First-principles data

1. Sc$_4$IrCoAu$_2$ (R-3m): vdW-DF2 N(E) within ~0.2 eV of E$_F$ 0.689 states/eV per atom, spin polarization ratio near the Fermi energy -3.49 %, maximum site-projected spin moment 0.706 μB
2. TiPtGa (P63/mmc): DFT (r2SCAN) N(E) within ~0.2 eV of E$_F$ 0.564 states/eV per atom, VRH shear modulus G 64.80 GPa, Hill Young's modulus E$_H$ 173.4 GPa, elastic tensor component C$_{11}$ 327.8 GPa, elastic tensor component C$_{12}$ 164.4 GPa, elastic tensor component C$_{13}$ 102.2 GPa
3. Pb$_2$NbSnO$_6$ (P4/mmm): r²SCAN+rVV10 (remark: doubtful) N(E) within ~0.2 eV of E$_F$ 0.440 states/eV per atom
4. NiAu$_2$Sn$_4$ (R-3m), lattice parameters set to PdAu$_2$Sn$_4$ values: DFT (PBEsol) N(E) within ~0.2 eV of E$_F$ 0.467 states/eV per atom
5. CdSnBi$_2$ (P4/mmm): DFT (r2SCAN) N(E) within ~0.2 eV of E$_F$ 0.506 states/eV per atom, Fermi-surface average of v$_F$ 8.398 10⁵ m/s
6. TiAg2Al (Fm-3m): DFT (r2SCAN) N(E) within ~0.2 eV of E$_F$ 0.506 states/eV per atom, Fermi-surface average of v$_F$ 4.347 10⁵ m/s
7. Fe3Ga (Pm-3n): DFT (r2SCAN) N(E) within ~0.2 eV of E$_F$ 0.506 states/eV per atom, spin polarization ratio near the Fermi energy -22.31 %, maximum site-projected spin moment 2.639 μB [experiment: Fe3Ga (Fm-3m): ordered moment = 1.5 μB (for Fe, 298 K, site A)]
8. Mo$_2$O$_3$ (R-3c), +2% axial strain along [11-20] at fixed cross-section: DFT (r2SCAN) N(E) within ~0.2 eV of E$_F$ 0.145 states/eV per atom, total energy per atom referenced to zero strain 5.031 meV per atom, uniaxial stress σ (positive in tension) 8.000 GPa
9. B19 WIr (Pmma): OFR2 N(E) within ~0.2 eV of E$_F$ 0.625 states/eV per atom, Fermi-surface average of v$_F$ 5.458 10⁵ m/s
10. MnPtPdNi (P2/m): WC N(E) within ~0.2 eV of E$_F$ 0.775 states/eV per atom, Fermi-surface average of v$_F$ 3.831 10⁵ m/s, spin polarization ratio near the Fermi energy -19.51 %, maximum site-projected spin moment 3.811 μB
11. LaPt$_2$SbAs (P4/nmm): DFT (PBEsol) N(E) within ~0.2 eV of E$_F$ 0.300 states/eV per atom
12. Ba$_2$Cu$_3$O$_5$ (Cmmm): DFT (r2SCAN) N(E) within ~0.2 eV of E$_F$ 0.326 states/eV per atom
13. CaZnBiSb (I4/mmm), +1% biaxial strain in the (100) plane, other dimensions held: DFT-LDA N(E) within ~0.2 eV of E$_F$ 0.175 states/eV per atom
14. SrCuTe$_2$ (Cmcm): N12 N(E) within ~0.2 eV of E$_F$ 0.162 states/eV per atom
15. Pt$_8$AgAu (P2/m): DFT (PBEsol) N(E) within ~0.2 eV of E$_F$ 1.388 states/eV per atom
16. β-MoNi$_4$, (110)-plane biaxial strain: +2%: DFT (r2SCAN) N(E) within ~0.2 eV of E$_F$ 1.013 states/eV per atom, total energy per atom referenced to zero strain 8.916 meV per atom, average in-plane stress (σ$_{xx}$ + σ$_{yy}$)/2 (tensile > 0) 6.187 GPa